{"formula": "Sr5Sn2As6", "sg": "Pbam, #55", "xc": "G0W0 from r2SCAN (with r2SCAN's spin-orbit coupling added)", "calculated least direct gap by G0W0 with spin-orbit coupling [eV]": 0.90, "calculated excess of the least direct gap over the band gap by G0W0 with spin-orbit coupling [eV]": 0.02}
{"formula": "CuAlSeS", "sg": "I212121, #24", "xc": "B3LYP", "energy of formation [eV/atom]": -1.0}
{"formula": "AgSbSe2", "sg": "R-3m, #166", "xc": "r2SCAN+rVV10", "bulk modulus [GPa]": 69}
{"formula": "Gd2In5", "sg": "Cmmm, #65", "xc": "r²SCAN", "volume [Å³/atom]": 25}
{"formula": "Heusler TiMnCo2", "xc": "r²SCAN", "energy of formation [eV/atom]": -0.4}
{"formula": "ordered AuTe0.5S0.5", "sg": "Cm, #8", "xc": "r²SCAN", "volume [Å³/atom]": 26}
{"formula": "(0001) Li2SrZn2Ge2 surface", "sg": "R-3m, #166", "xc": "r²SCAN", "surface energy [J/m2]": 0.4}
{"formula": "Bi2ScSe4Cl", "sg": "C2/m, #12", "xc": "strained cells' stresses (r2SCAN+rVV10)", "longitudinal modulus, as AMSET was given it [GPa]": 63}
{"formula": "AgAl3As2Se2", "sg": "P-4m2, #115", "xc": "G0W0 from r2SCAN (with r2SCAN's spin-orbit coupling added)", "calculated least direct gap by G0W0 with spin-orbit coupling [eV]": 2.38, "calculated excess of the least direct gap over the band gap by G0W0 with spin-orbit coupling [eV]": 0.00}
{"formula": "Nb6Mo5Pt", "sg": "Immm, #71", "xc": "r²SCAN", "shear modulus [GPa]": 94, "Young's modulus [GPa]": 247}
{"formula": "SrMn(SeO3)2", "sg": "P21/c, #14", "xc": "Meep, on r2SCAN+U with the gap of HSE06", "wire-grid extinction ratio at 248 nm [dB]": 1.4, "wire-grid transmittance at 248 nm [%]": 94}
{"formula": "Mn4FeAl5", "sg": "C2/m, #12", "xc": "r²SCAN", "shear modulus [GPa]": 77, "Young's modulus [GPa]": 185}
{"formula": "GeS2", "sg": "Ibam, #72", "xc": "HSE", "calculated band gap [eV]": 3.0, "lab value": "GeS2 (amorphous): optical gap = 3.15 eV"}
{"formula": "Ge2WO5", "sg": "P21/c", "xc": "r²SCAN", "net moment [μB/atom]": 0.0}
{"formula": "Ca2Ti3O8", "sg": "C2/m, #12", "xc": "r2SCANh", "remark": "without LO-TO splitting", "top optical phonon [cm-1]": 710}
{"formula": "Cd2FeSbO6", "sg": "P21/c, #14", "xc": "r²SCAN", "volume [Å³/atom]": 11}